WRh₄Pt₄ (I4/mmm, No. 139), (110) face, 11.5-Å-thick slab by DFT (PBEsol) => electron work function 5.2 eV
VPd₂Au₂ (I4/mmm, No. 139), (110) face, 5.9-Å-thick slab by HSE06 hybrid DFT => electron work function 4.8 eV
SnSi3CGe3 (R3m), (11-20) surface, 5.7 Å film by r2SCAN meta-GGA => electron work function 5.1 eV
CaIrGaAl (R3m, No. 160), (11-20) face, 12.8-Å-thick slab by DFT (PBEsol) => electron work function 4.1 eV
V₂Sn₂S₅Se₃ (Cm, No. 8), 2D sheet, 1-layer slab by r²SCAN+D3(BJ) (remark: doubtful) => electron work function 5.9 eV
HfAg3 (P4/nmm), (100) surface, 9.6 Å film by SG4 => electron work function 3.7 eV
CoPdNi₃ (R3m, No. 160), (11-20) face, 7.6-Å-thick slab by DFT (PBEsol) => electron work function 4.6 eV
Zr₂Co₂Al (Immm, No. 71), (010) face, 10.4-Å-thick slab by r2SCAN meta-GGA => electron work function 4.2 eV